Simulation summary

formula, space group, theory, calculated difference between the lowest direct and fundamental band gaps (E_dir − Eg) in DD-RSH-CAM [eV]
K5Li3Ba4Mg4H24, R3m, DD-RSH-CAM with spin-orbit coupling, 0.00